Ga5 In1 S4 Se2 (space group #8)
functional: rVV10
calculated band gap: 0.60 eV

Hf6RhSn2 (space group P-62m), neutral Hf-on-Sn antisite, 27-atom cell, from the pure elements
functional: DFT (PBEsol)
formation energy: 1.52 eV

Pd1 Pt1 Sc1 Zr1 (space group #216), (1 1 0)-oriented surface, t_film = 9.3 Å
functional: hybrid DFT (HSE06)
calculated band gap: 0.00 eV

Pt1 S8 Sn3 (space group #10)
functional: r2SCAN+D3(BJ)
formation energy: -0.57 eV/atom

Al3 Sn1 Sr2 (space group #166)
functional: AM05
density of states within about 0.4 eV of the Fermi level: 0.428 states/eV per atom

In2 Pd1 Zr1 (space group #63), (0 0 1)-oriented surface, t_film = 6.9 Å
functional: optB88-vdW
work function: 4.27 eV

Mo3 Nb4 V2 (space group #164)
functional: PET-OMat-S (machine-learned potential)
bulk modulus: 193 GPa

Ac1 O6 Sc1 Te1 (space group #149)
functional: DFT (r2SCAN)
calculated smallest direct gap: 3.662 eV

Co1 Pt2 Zr1 (space group #139)
functional: r2SCAN+rVV10
net magnetic moment: 0.43 μB/atom

Ca1 Fe4 O12 Sr3 (space group #123), Zn_Fe, sublattice concentration 1/8
functional: DFT (PBEsol)
density of states within about 0.4 eV of the Fermi level: 0.204 states/eV per atom
spin polarisation near the Fermi level: -26.49 %
net spin moment of the cell: 23.43 μB
largest spin moment on one atom: 2.705 μB

Al2 N3 Sc1 (space group #187), neutral V_N (next to 3 Al and 2 Sc), 48-atom supercell
functional: r2SCAN+D3(BJ)
net spin moment of the cell: 1 μB
largest spin moment on one atom: 0.039 μB

F1 H3 K4 (space group #139), (1 0 0)-oriented surface, t_film = 13.7 Å
functional: rMS-RPBEl
ionization energy: 3.77 eV

Ge8 Ni7 Pt1 (space group #8)
functional: optB88-vdW
density of states within about 0.4 eV of the Fermi level: 0.329 states/eV per atom

C1 Co1 Zr1 (space group #189), neutral Cᵢ, 27-atom supercell
functional: r2SCAN+rVV10
density of states within about 0.4 eV of the Fermi level: 0.319 states/eV per atom
spin polarisation near the Fermi level: 5.63 %
net spin moment of the cell: 8.838 μB
largest spin moment on one atom: 1.301 μB

Hf1 S2 Se2 Sn1 (space group #156)
functional: optB88-vdW
calculated widest gap near the Fermi level: 0.493 eV
calculated gap between filled and empty levels: 0.493 eV

In5 Pt1 (space group #12)
functional: DFT (r2SCAN)
density of states within about 0.4 eV of the Fermi level: 0.226 states/eV per atom